Simulation summary

| crystal | space group | case | functional | net spin moment of the cell [μB] | largest spin moment on one atom [μB] |
|---|---|---|---|---|---|
| CrGa₂AlO₆ | R3, no. 146 | neutral aluminum on the chromium site, 40-atom cell | GGA-PBEsol | 9 | 2.499 |
| ScInGaN3 | Cc | Cd substituting for Sc, 1 in 6 | BLYP | 1 | 0.226 |